DFT results

Calculations on tricarbonyl(2,3-dimethylbutadiene)ruthenium adsorbed on methylated a-SiO2 (SiOCH model) with 2.8 Si-CH3 and 1.4 OH per nm² (lateral cell area: 1.45 nm²) with optB88-vdW//r2SCAN+rVV10 (remark: not checked against measurements; one patch of a glass that a learned potential made; the slab may have a lower form) yield a molecular adsorption energy (negative if bound) of -0.89 eV.